harmonic free energies on RPBE//rev-vdW-DF2 run on (110) facet of RuAl, Al/Ru-terminated, with adsorbed PF3, simulation cell of 1.01 nm² in the surface plane (remark: not checked against measurements; rough, and ignores reactions) finished: equilibrium adlayer density at 200 °C in 10 Pa PF3 = 3.0 per nm², equilibrium adlayer density at 300 °C in 10 Pa PF3 = 0.0 per nm², equilibrium adlayer density at 400 °C in 10 Pa PF3 = 0.0 per nm²
PBEsol on r2SCAN+rVV10 geometries run on LaLuO3 crystallized in a perovskite lattice, (001) epilayer with -1% biaxial strain, sp. gr. P21/m, pseudocubic a ≤ b (remark: not checked against measurements) finished: site-averaged aa component of the O Born effective charge tensor = -2.72 e, average Born effective charge of O along the b axis = -2.54 e, ⟨Z*_cc⟩ of O = -2.72 e
r2SCAN run on sphalerite-type Al0.75Sc0.25N with 12.5% Mg occupancy of the cation sites and a compensating vacancy fraction of 4.17% on the N sites, fully relaxed, single Al30Sc12Mg6N46 SQS (remark: not checked against measurements) finished: ΔE vs. wurtzite (B4) = 115.3 meV per formula unit
r2SCAN+rVV10 run on clean β-Ga2O3(010) surface, reaction Ga(Me2amd)3* + 3 H* (on O) → Ga vacancy holding 3 H + Ga(Me2amd)3(g) (Me2amd = N,N'-dimethylacetamidinate) at a top Ga atom (originally bonded to 3 O), lateral cell area of 1.37 nm² (remark: not checked against measurements; a state may be metastable; crowded by its periodic images; the surface is metastable, as it has a lower form) finished: ΔE_des of the etch product = 5.07 eV